[DFT-PBEsol] orthorhombic ordered PtGe0.5Si0.5 in #26: volume = 16 Å³ per atom
[PBE+D3(BJ)] trigonal PbTiN2 in #156: volume = 17 Å³ per atom
[PET-OMAD-S (machine-learned potential)] monoclinic HfPbSi4N8 in #6: formation energy = -0.8 eV per atom
[WC] trigonal TiWN in #156: density of states within about 0.2 eV of the Fermi level = 0.404 states/eV per atom, mean Fermi velocity = 5.417 10⁵ m/s
[DFT-PBE] orthorhombic ordered Sn0.125Si0.375Ge0.5 in #38, (010) plane strained biaxially by -3%: longest distance from Ge to its first shell of neighbours = 2.594 Å, strain normal to the (010) plane = 1.707 %
[LDA (VWN)] orthorhombic LaMnFe in #74: net magnetic moment = 1.3 μB per atom
[AM05] tetragonal ordered Na2S0.5Se0.5 in #123, (001) plane strained biaxially by -2%: mean electron effective mass = 0.27 electron masses
[DFT-PBEsol] C15 CaPd2 in #227, under 4 GPa: density of states within about 0.2 eV of the Fermi level = 0.567 states/eV per atom